Computed values

At the r2SCAN level, the boron–aluminum complex (B_Mg–Al_Mg) in MgO (No. 225) (charge +2, Cs symmetry, local vibrational mode: the highest of 4) (remark: its lab check passed, but had no case like this) shows an isotope shift of the harmonic wavenumber (¹⁰B in place of ¹¹B at the defect's B) of 42.1 cm-1.